At the HSE06 level, a Si vacancy near the interface of SiO$_2$ on the (0001) and (000-1) faces of 4H-SiC (in 4H-SiC, 5.8 Å from interface 1 on the Si face (0001) facing SiO$_2$, bonded to 4 C) (remark: one site in one model; the defect moves or rebonds away from this site; this method missed its lab check) shows an isotropic C$\bar{1}$3 hyperfine coupling of the atom with the largest spin density, charge state +1 of 113.2 MHz.